Computed values

According to r2SCAN+rVV10, orthorhombic Sr₃PbO₄ [No. 38] has an average volume per atom of 17 Å3/atom.

According to PBEsol, wurtz-stannite Cu₂CdSiSe₄ (+2% uniaxial strain along [010]) has an average volume per atom of 22 Å3/atom.

At the MACE-MPA-0 (machine-learned potential) level, trigonal Ta₂WSiC₄ [No. 156] (-1.6% biaxial strain in the (0001) plane) shows an average volume per atom of 13 Å3/atom.

At the EAM (force field) level, orthorhombic Mo₃Ni [No. 65] (remark: doubtful: it relaxed to a cell whose proportions differ from the given one's by over 8%) shows an average volume per atom of 15 Å3/atom.

According to MACE-MPA-0 (machine-learned potential), trigonal Mg₂HgZnS₄ [No. 156] has an average volume per atom of 23 Å3/atom.

According to PBEsol, triclinic Sr₂Al₄Te₅Se₃ [No. 1] has an average volume per atom of 30 Å3/atom.

According to PBEsol, YSc3C2S2 [P3m1] has an average volume per atom of 16 Å3/atom.

At the r2SCAN level, rhombohedral MgSnCl₆ [No. 148] shows an average volume per atom of 24 Å3/atom.

At the r2SCAN+rVV10 level, Ag8Al [I4/mmm] shows an average volume per atom of 17 Å3/atom.

At the PET-OMAD-S (machine-learned potential) level, hexagonal HfTi₂S₃ [No. 190] shows an average volume per atom of 15 Å3/atom.

According to PBEsol, tetragonal Pt₃AuZn₄ [No. 123] has an average volume per atom of 14 Å3/atom.

According to HSE06, AcGaF6 [R-3m] (at 12 GPa) has an average volume per atom of 12 Å3/atom.